{"formula": "CH3CHNHCH3 on the (0001) surface of ruthenium", "xc": "rev-vdW-DF2", "net Bader charge on the adsorbate [e]": -0.14, "work function change on adsorption (one adsorbate per 1.02 nm²) [eV]": -1.05, "highest harmonic wavenumber of the adsorbate [cm-1]": 3307}
{"formula": "a-In–Ga–Zn–O with cation ratio In:Ga:Zn = 1:3:6", "case": "Zn atom (neighbours O at 1.86, 1.91 and 1.93 Å; nearest metal Ga at 3.03 Å; 2.18 Å from the defect) at an O vacancy (charge +1; the missing O was bonded to 1 In, 2 Ga and 1 Zn; nearest metals Ga at 1.7 Å, Zn at 2.2 Å, In at 2.6 Å, Ga at 2.8 Å and Ga at 3.1 Å)", "xc": "DFT-r2SCAN", "remark": "not checked against measurements; a learned potential made the glass; the isotropic part lacks core polarization; this form is never the stable one in HSE06", "isotropic ⁶⁷Zn hyperfine coupling [MHz]": 23.4, "principal ⁶⁷Zn hyperfine value (smallest in size) [MHz]": 20.0, "principal ⁶⁷Zn hyperfine value (middle in size) [MHz]": 21.4, "principal ⁶⁷Zn hyperfine value (largest in size) [MHz]": 28.8}
{"formula": "amorphous Si3N4 with 4.3 NH2 and 4.3 NH per nm²", "case": "reaction N-H* + Ru(EtCp)2 → N-Ru(EtCp)* + EtCpH (Ru(EtCp)2 = bis(ethylcyclopentadienyl)ruthenium) at a full inhibitor layer of CF3COOH (bound by CF3COOH + NH2* → C2O2F3* + NH3; 3.4 per nm²), less one molecule per cell,, 1.16 nm² cell, gas at 10 Pa", "xc": "transition-state theory on HSE06-D3(BJ)//r²SCAN+rVV10", "remark": "not checked against measurements; its edge-sharing tetrahedra may be unusually reactive; one patch of a glass that a learned potential made; the slab has a lower form; with estimated vibrations", "log10 of the net rate per site in s⁻¹, ignoring competing reactions (150 °C)": -30.4, "log10 of the net rate per site in s⁻¹, ignoring competing reactions (250 °C)": -24.9, "log10 of the net rate per site in s⁻¹, ignoring competing reactions (350 °C)": -21.1}
{"formula": "hafnium orthosilicate", "sg": "#141", "case": "N-on-O substitution, charge +2, spin 1/2, about C1 symmetry, nucleus: Hf with 8 O at 2.03 to 2.49 Å, 3.4 Å from the atom with the most spin", "xc": "PBEsol on HSE06 geometries", "remark": "a lower, rearranged state exists", "net spin on the atom (in its Voronoi cell) [electrons]": 0.005}
{"formula": "Si(001)-(2×1)-Cl surface", "case": "reaction GeH4(g) + Cl* → GeH3* + HCl(g) (exchange with a surface group; the two bonds swap partners) at a surface Si atom, cell cross-section 2.36 nm² parallel to the surface", "xc": "RPBE//r²SCAN+rVV10", "remark": "not checked against measurements", "adsorption energy before reaction (negative if bound) [eV]": 0.07, "reaction energy (from the separated reactants to the separated products) [eV]": 0.57, "reaction energy (from the separated reactants to the adsorbed products, before desorption) [eV]": 1.50}
{"formula": "amorphous HfO2 with 6.7 OH groups/nm²", "case": "surface Hf atom (bonded to 6 O, and to Cl of the adsorbate; 3.2 Å below the adsorbate-free surface's top heavy atom) beside reacted SiCl4 (split into Cl3Si (on O) and Cl (on Hf)), θ = 0.84 nm⁻²", "xc": "r²SCAN on r²SCAN+rVV10 geometries", "remark": "one small patch, and a learned potential made the glass; other products may be lower", "Bader charge of Hf (ground state) [e]": 2.62, "Bader charge of Hf (with the core hole, counting its charge) [e]": 2.75}
{"formula": "zirconium-doped wurtzite Al0.75Sc0.25N (12.5% of the cation sites) with 4.17% compensating cation vacancies", "case": "unstressed, disorder represented by a single Al28Sc12Zr6N48 quasirandom cell", "xc": "DFT-r2SCAN", "longitudinal sound speed along c at open circuit [km/s]": 8.25}
{"formula": "the gas-phase reaction ZnCpMe → ZnCp + Me", "xc": "a collision-limit estimate on ωB97M-V//PBE0-D3(BJ)", "remark": "not checked against measurements", "log10 of an upper bound on the high-pressure rate constant in s⁻¹ (200 °C)": -15.4, "log10 of an upper bound on the high-pressure rate constant in s⁻¹ (300 °C)": -9.5, "log10 of an upper bound on the high-pressure rate constant in s⁻¹ (400 °C)": -5.3}
{"formula": "monoclinic zirconium oxide", "sg": "#14", "case": "Ru-on-Zr substitution, spin-polarized, total moment 1 μB at charge state -3 and 0 μB at charge state -4, not the lowest-energy structure but a metastable one at charge state -4", "xc": "DFT-HSE06", "remark": "one charge is never the lowest (negative U); it has rearranged away from the named sites; such values missed their lab check", "relaxation energy (charge -3, from the geometry of charge -4) [eV]": 0.90, "Huang Rhys factor (charge -3, from the geometry of charge -4)": 33, "effective phonon energy (charge -3, along the -3/-4 configuration coordinate) [meV]": 21, "relaxation energy (charge -4, from the geometry of charge -3) [eV]": 0.93, "Huang Rhys factor (charge -4, from the geometry of charge -3)": 30, "effective phonon energy (charge -4, along the -3/-4 configuration coordinate) [meV]": 25}
{"formula": "Co on S's site in free-standing monolayer 2H-WS2", "xc": "DFT-HSE06", "remark": "such sites, shapes and spins missed their lab check", "net spin moment (charge +1) [μB]": 2, "distance from the Co atom to its nearest neighbour, W (charge +1) [Å]": 2.65, "Bader charge of the Co atom (charge +1) [e]": 0.34, "distance from the Co atom to its nearest neighbour, W (charge 0) [Å]": 2.55, "Bader charge of the Co atom (charge 0) [e]": 0.26, "distance from the Co atom to its nearest neighbour, W (charge -1) [Å]": 2.51}
{"formula": "Sn solute at the Σ5 (310)[001] STGB in bcc Mo", "case": "dopant on Mo site, 6.37 dopant atoms/nm²", "xc": "PBEsol + Landauer transport", "remark": "the same calculation in r2SCAN missed its lab check on pure metals' clean boundaries; the solute changed the boundary's structure; may not be converged", "specific resistance added to the clean boundary's [fΩ m²]": 0.425, "specific resistance [fΩ m²]": 1.06, "mean electron reflection probability [%]": 57.3, "Landauer conductance per area [×10¹⁵ S/m²]": 0.5394}
{"formula": "GaP", "sg": "F-43m", "case": "antiphase boundary on (110), after sliding sideways from the ideal structure, under 2% tensile biaxial strain in the plane", "xc": "LDA on r²SCAN geometries", "remark": "not checked against measurements", "fault energy [mJ/m²]": 474}
{"formula": "Ti substituting for Ru at the metastable form of the coincidence interface of RuAl(110) with O-terminated α-quartz SiO2(0001)", "case": "substitutional on Ru (0.5 Å from the interface plane, one solute per 1.26 nm²), 10:6 commensurate cells, misorientation 0°, SiO2 strains 1.1% and -1%", "xc": "DFT-r2SCAN", "remark": "not checked against measurements; an idealized interface, with no sites tried inside the SiO2; the partner has distorted; the clean interface may be only metastable; the host has moments that may be an artifact; the interface was relaxed in a higher electronic state", "segregation energy from a substitutional site in bulk RuAl (negative if bound) [eV]": -3.60}
{"formula": "the reaction SiHCl3* → SiCl3* + H* on Rh(211)", "xc": "r²SCAN+rVV10//rev-vdW-DF2", "remark": "not checked against measurements; the slab's lower magnetic state isn't used", "reaction energy (each species adsorbed separately) [eV]": -2.04}
{"formula": "gaseous AcOH", "case": "name: acetic acid", "xc": "ωB97M-V//ωB97X-D3(BJ)", "change in the cation's energy on relaxing from the neutral's geometry [eV]": -0.28}
{"formula": "rutile TiO2 (102)[010] symmetric tilt grain boundary", "xc": "DFT-HSE06", "remark": "from thin grains and few k-points, so it can be tenths of an eV off; may depend on the cell's size", "calculated band gap [eV]": 3.58, "highest occupied level relative to the bulk valence band maximum [eV]": -0.09, "lowest empty level relative to the bulk conduction band minimum [eV]": 0.10}